HSE06-D3(BJ)//r2SCAN+rVV10 gives the reaction O-AlMe2* → O-Al(CH2)* + CH4 (hydrogen transfer between ligands; following O-H* + AlMe3 → O-AlMe2* + CH4; the grafted Al is bonded to one O and one OH of the surface) on α-cristobalite SiO2(101) surface with a single-silanol density of 4.9 nm⁻² (1.63 nm² cell) (remark: not checked against measurements; a lower path may exist) an activation energy Ea of 3.18 eV.

RPBE//r2SCAN+rVV10 gives the reaction SiH3* → SiH2* + H* (decomposition of an adsorbed fragment; the group's H moves to a surface Si atom that is three or more bonds from its site, and its Si atom bonds to a surface Si atom that is two bonds from its site) at the two atoms of one dimer (Si-SiH3 and Si-H) on otherwise clean silicon (001)-(2×1) surface (2.36 nm² cell) (remark: r2SCAN+rVV10 missed its lab check on barriers; a bare dimer is flat rather than buckled in some state; a spin crossing wasn't calculated) an activation energy Ea of 1.21 eV and a backward reaction barrier of 1.48 eV.